Calculated properties

DFT-HSE06 gives VRuAs in F4̄3m a theoretical lowest direct bandgap of 1.93 eV and a theoretical band gap with SOC of 1.15 eV.

r²SCAN+rVV10 predicts that Ba₂La₄Bi₃N₂ in I4/mmm has an interband ε2 at 0.5 eV of 4.4, an interband ε2 at 0.75 eV of 1.3, an interband ε2 at 1 eV of 1.8, an interband ε2 at 1.25 eV of 6.1, an interband ε2 at 1.5 eV of 6.2 and an interband ε2 at 2 eV of 5.4.

DFT-r2SCAN predicts that NbNi₁₂Al₃ in P4/mmm has an electric field gradient Vzz at Nb of 1.36 ×10²¹ V/m², an EFG asymmetry parameter η at the Nb site of 0.00, a Nb quadrupolar coupling constant CQ (absolute value) of 10.5 MHz and a highest Nb NQR frequency of 1.75 MHz.

r²SCAN+rVV10 shifted to the HSE06 gap gives Cs3Ho2Br9 in R-3c a long-wavelength limit of the optical refractive index n∞ of 1.81, an optical permittivity ε_opt of 3.27, an index of refraction n for 589 nm light of 1.84, a zero-frequency electronic birefringence Δn(0) of 0.019, a birefringence at 589 nm of 0.022 and an Abbe coefficient of 32.

DFT-r2SCAN predicts that ScAg₄ in I4/mmm has a Sc 3d orbital occupancy per atom of 1.9, an occupied Sc 3d band center relative to the Fermi level of -2.13 eV, an Ag 4d orbital occupancy per atom of 9.8 and an occupied Ag 4d band center relative to the Fermi level of -5.10 eV.

DFT-r2SCAN gives Fe₃Co₂Ir₃ in Pmmm a d ln M/d ln V of 0.45 and a bulk modulus B of 235 GPa.

r²SCAN+rVV10 shifted to the HSE06 gap predicts that Rh₂Se₂BrCl in Cm has a long-wavelength limit of the optical refractive index n∞ of 3.03, an optical permittivity ε_opt of 9.18, an index of refraction n for 589 nm light of 3.77, a zero-frequency electronic birefringence Δn(0) of 0.450, a birefringence at 589 nm of 0.483 and a direct absorption onset at α = 1 μm⁻¹ of 2.03 eV.

r²SCAN+rVV10 predicts that K₂AgPbBr₆ in P2₁/c has a theoretical band gap with SOC of 0.00 eV.

r²SCAN+U gives nickel gallium oxide in Cm an effective electron mass at 24° to the a direction of 0.28 mₑ and a conduction-band effective mass normal to that direction of 0.30 mₑ.

r²SCAN+rVV10 predicts that K2S in P63/mmc has a K–S nearest-neighbor distance of 3.03 Å and a closest K–K contact distance of 3.48 Å.

DFT-r2SCAN gives FeGeSi₃₀ in P1 a bandgap (r2SCAN, SOC not included) of 0.74 eV.

r²SCAN+rVV10 gives Y3Bi2P in P-3m1 a theoretical electronic band gap of 0.0 eV.